Computed values

The reaction O-SiH2I* + OH → O-SiH2(OH)* + I (ligand's substitution by a radical; following O-H* + SiH2I2 → O-SiH2I* + HI; the grafted Si is bonded to one O of the surface) on α-cristobalite SiO2(101) with 4.9 single Si-OH groups per nm² (surface cell area 1.63 nm²) was studied in RPBE//r²SCAN+rVV10 (remark: not checked against measurements; the products apart lie too high, without the free I atom's spin-orbit coupling), where its energy change on going from the separated reactants to the separated products equals -2.11 eV and its desorption energy of the gas-phase product equals -0.18 eV.